orthorhombic AgAu₂CuLi₄O₄ in Fmm2 | PBEsol | energy of mixing from Li2AgAuO2 and Li2CuAuO2 in the Fmmm structure: 7.746 meV/atom